Computed values

An O atom (neighbours Ga at 1.84 Å (which has 4 O), Zn at 1.91 Å (4 O), Zn at 1.94 Å (4 O)) in amorphous multicomponent oxide with In, Ga and Zn cations in a mole ratio of 1:1:4 (no defects, quench #4, broadening = 1 eV, energy calibrated to expt. ZnO peak) was studied in r²SCAN with a full core hole (remark: not checked against measurements; a learned potential made the glass), where its cross section at the 1st of 2 maxima in the O K-edge NEXAFS spectrum equals 0.89 Mb and its O K-edge absorption cross section at the 2nd of 2 peaks equals 1.24 Mb.
Within r²SCAN molecular dynamics, the recoil ejection of SiCl from the surface of Si(100)-(2×1), with one OH and one H on each dimer, and every OH on the same side of the row, then modified (OH replaced by Cl: 3.4 per nm²) (kick along the outward normal to the group SiCl as a whole, which has 3 Si-Si bonds to the surface and whose Si lies 1.95 Å below the highest atom, 1.18 nm² cell at 0 K, one trajectory after a recoil of 10.19 eV) is found to have a largest slab-atom displacement at the moment the ejected SiCl comes clear of 1.04 angstrom.
SiH2Me2 adsorbed on α-cristobalite SiO2(101) with 4.9 single silanols per nm² (0.61 intact molecules per nm²) was studied in ωB97M-V//r²SCAN+rVV10 (remark: the same calculation in r2SCAN+rVV10 missed its lab check), where its adsorption energy E$_{ads}$ (negative = exothermic) equals -0.40 eV.
Within transition-state theory on optB88-vdW//r²SCAN+rVV10, the reaction [C5H7O2]* + MoO2Br2 → Br* + [C5H7O2]MoO2Br at a full inhibitor layer of acetylacetone (enol) (bound by Hacac + NH2* → C5H7O2* + NH3; 3.4 per nm²), less one molecule per cell, on amorphous Si$_3$N$_4$ with 4.3 NH$_2$ and 4.3 NH per 100 Å² of surface (surface cell area 1.16 nm², p = 10 Pa) (remark: not checked against measurements; its edge-sharing tetrahedra may be unusually reactive; one patch of a glass that a learned potential made; the slab has a lower form; with estimated vibrations) is found to have a log10 of the net rate per site in s⁻¹ at 250 °C, ignoring competing reactions of -16.4, a log10 of the net rate per site in s⁻¹ at 400 °C, ignoring competing reactions of -12.8 and a log10 of the net rate per site in s⁻¹ at 550 °C, ignoring competing reactions of -10.5.
the Cu monomer on Ru(0001) with a quarter of the first-layer atoms replaced by Sb was studied in PBEsol (remark: the same calculation in r2SCAN+rVV10 missed its lab check on metal adatoms; the added element's arrangement is assumed), where its adatom binding energy relative to the free atom (negative = bound) equals -3.256 eV.
Within HSE06 on r²SCAN geometries, an In atom (neighbours O at 2.08, 2.16, 2.18, 2.19 and 2.33 Å; nearest metal Zn at 3.12 Å; 2.14 Å from the defect) at an O vacancy (charge +1; the missing O was bonded to 3 In; nearest metals In at 1.9 Å, In at 2.0 Å, In at 2.1 Å, In at 3.5 Å and In at 3.8 Å) in amorphous In-Zn oxide (In:Zn = 5:1) (remark: a learned potential made the glass; it may ionize in a larger cell; this form is never the stable one in HSE06) is found to have a s-orbital spin population in the atom's PAW sphere of 0.021 electrons, a p component of the local spin magnetization in the PAW sphere of 0.012 electrons and a d spin density integrated over the atom's PAW sphere of 0.005 electrons.
hydrogen interstitial (H_i) in a-In-Ga-Zn-O with In:Ga:Zn = 1:4:1 (charge state q = -1, hydroxyl with r(O–Ga) = 2.08 Å, r(O–In) = 2.11, 2.46 Å and r(H···O) = 2.32 Å to the next O) was studied in r²SCAN (remark: a learned potential made the glass; this method's wavenumbers just missed their lab check), where its harmonic O-H stretching frequency equals 3677 cm-1, its d_O-H equals 0.969 angstrom and its net Bader charge of H equals 0.56 e.
Within r²SCAN, O on S's site in 2H-MoS2 [P63/mmc] (2H polytype, at the measured lattice, charge 0, atom: S with 3 Mo at 2.39 to 2.40 Å, 4.1 Å from the defect) is found to have a S Bader charge q (ground state) of -0.63 e and a S Bader charge variation ΔQ with respect to the perfect lattice of 0.00 e.
V$_\text{Hf}$ in tetragonal dihafnium silicide (Hf$_2$Si) [I4/mcm, No. 140] was studied in PBEsol + dilute-defect thermodynamics (remark: not checked against measurements), where its effective E$_f$ of the defect in stoichiometric material at low T equals 4.00 eV.
Within PBEsol on HSE06 geometries, the F$_\text{O}$-V$_\text{Sn}$ associate in cassiterite (tin dioxide) (charge -2, spin 1/2, about C1 symmetry, nucleus: Sn with 6 O at 2.03 to 2.07 Å, 3.95 Å from the atom with the most spin) is found to have an integrated spin magnetization in the atom's Voronoi volume of 0.000 electrons.
Within detailed balance with unit sticking on rev-vdW-DF2, AlH2(EtCp) adsorbed on Al-terminated RuAl(100) (remark: this method missed its lab check on binding energies) is found to have a log10(k$_d$/s⁻¹) for desorption at 200 °C of -8.3, a log10(k$_d$/s⁻¹) for desorption at 300 °C of -3.6 and a log10(k$_d$/s⁻¹) for desorption at 400 °C of -0.3.
the Σ67 (337)[1-10] symmetric tilt grain boundary in fluorite NiSi2 was studied in PBEsol + Landauer transport (remark: the same calculation in r2SCAN missed its lab check on pure metals' clean boundaries; a lower structure may exist; may depend on the cell's size), where its ASR (area-specific resistance) equals 2.24 fΩ m², its mean electron reflection probability equals 57.0 % and its ballistic Landauer conductance per unit area equals 0.2542 ×10¹⁵ S/m².
Ir(211) with adsorbed cyclo-CCCH(O)CHCHCH was studied in rev-vdW-DF2, where its closest O(ads)–Ir(surf) contact equals 1.99 angstrom, its closest C(ads)–Ir(surf) contact equals 2.01 angstrom, its O-C bond length of the adsorbed species equals 1.41 angstrom and its longest C-C bond length in the adsorbate equals 1.55 angstrom.
Within rev-vdW-DF2, a 3-atom Zn cluster on bare α-Al2O3(0001) (unreacted with the surface) (remark: the same calculation in r2SCAN+rVV10 missed its lab check; the flat form isn't level) is found to have an energy of the heaped or upright form less the flat-lying form of 0.15 eV.
The recoil ejection of O from the surface of MgO(100) surface without adsorbates (kick 25° from the outward normal at a random open azimuth to the O atom, which has 5 O-Mg bonds to the surface and is outermost, 1.41 nm² cell at 0 K, one trajectory after a recoil of 13.17 eV) was studied in r²SCAN molecular dynamics, where its normal kinetic energy of the O atom at 5.06 fs equals 10.01 eV, its normal kinetic energy of the O atom at 9.69 fs equals 8.59 eV, its normal kinetic energy of the O atom at 14.81 fs equals 6.77 eV, its normal kinetic energy of the O atom at 20.61 fs equals 5.11 eV, its normal kinetic energy of the O atom at 27.19 fs equals 3.88 eV and its normal kinetic energy of the O atom at 35.82 fs equals 2.90 eV.
The Al$_\text{Ga}$-V$_\text{Ga}$ associate in wurtzite gallium nitride [P6$_3$mc, No. 186] (charge -1, spin 1, about C1 symmetry, nucleus: N with 3 Ga at 1.86 to 1.87 Å, 3.47 Å from the atom with the most spin) was studied in r²SCAN on HSE06 geometries, where its ¹⁴N NQCC equals -1.41 MHz and its integrated spin magnetization in the atom's Voronoi volume equals 0.118 electrons.
Within ωB97X-D3(BJ), gaseous ZrF(OH)⁺ (doublet, cation of: fluoro(hydroxo)zirconium) is found to have a Hirshfeld partial charge on zirconium of 1.27 e, a Hirshfeld partial charge on fluorine of -0.20 e, a total Hirshfeld charge on the hydroxido ligand of -0.07 e, a Hirshfeld spin density on Zr of 0.98, a Hirshfeld spin density on F of 0.01 and a Hirshfeld spin on the coordinated OH group of 0.01.
atomic I adsorbed on Si-terminated IrSi(011) (axes b < a < c) was studied in rev-vdW-DF2, where its ΔE$_{ZPE}$ upon adsorption equals 0.01 eV, its net Bader charge of the adsorbate equals -0.47 e, its adsorbate-induced work function change, one adsorbate per 1.57 nm² equals 0.18 eV and its upper end of the adsorbate's harmonic vibrational spectrum equals 137 cm-1.
Within r²SCAN + a Boltzmann size-effect model, cubic In1 Ir1 Li2 [F$\bar{4}$3m, No. 216] ((001) surface orientation, in-plane transport direction orthogonal to [110], no grain boundaries, purely diffuse surface scattering) (remark: not checked against measurements; its bulk resistivity comes from a calculation that missed its lab check) is found to have a ρ$_{film}$ (5 nm, 295 K) of 19.8 uOhm cm, a ρ$_{film}$ (10 nm, 295 K) of 14.3 uOhm cm and a ρ$_{film}$ (20 nm, 295 K) of 11.0 uOhm cm.
The Si$_\text{C}$-H$_\text{i}$ associate in 4H-silicon carbide (4H polytype, charge -1, Cs symmetry, local vibrational mode: the highest of 3, mainly a stretch of Si-H) was studied in r²SCAN, where its ν$_{harm}$ equals 1930 cm-1 and its harmonic wavenumber with deuterium substituted for the hydrogen atom of the defect equals 1382 cm-1.
Within HSE06, a substitutional nitrogen impurity (N_O) in amorphous InGaZnO$_4$ prepared by melt quenching at 270 K/ps (n-type limit (E$_F$ at the CBM), ½N$_2$ and ½O$_2$ reservoirs, O site with pre-defect bonds Zn–O 1.89, 1.95, 2.10 Å and In–O 2.17 Å) (remark: a learned potential made the glass; not checked against measurements, and a related check on crystals missed; a single hole may be bound too weakly; one site in one model) is found to have a formation energy in charge state 0 of 4.57 eV.
the gas-phase reaction Ru(C2H5)Cp(CO)2 + Si(O)(OSiH3)3 → Ru(CH3CH)Cp(CO)2 + Si(OH)(OSiH3)3 (second reactant: a molecular model of a non-bridging oxygen, which is an Si-O radical; surface modeled: silica) was studied in ωB97X-D3(BJ), where its 298 K reaction entropy at 1 bar equals 4.4 J/(mol K) and its ΔZPE of reaction equals -6.7 kJ mol⁻¹.
P42/nmc-phase Hf$_{0.5}$Zr$_{0.5}$O$_2$ with 6.25% Sn cation substitution and uncompensated vacancies on 3.12% of the O sites (zero stress, one Hf$_{15}$Zr$_{15}$Sn$_2$O$_{62}$ special quasirandom structure (SQS)) was studied in HSE06 on r²SCAN+rVV10 geometries (remark: not checked against measurements), where its calculated E$_g$ (counting any defect levels) equals 3.94 eV.
Zn segregated at the Σ5 (210)[001] symmetric tilt grain boundary in bcc Mo (areal solute density 1/0.89 nm⁻²) was studied in PBEsol (remark: the same calculation in r2SCAN missed its lab check), where its minimum segregation energy over all sites, relative to a substitutional site in bulk Mo (negative if bound) equals -0.56 eV.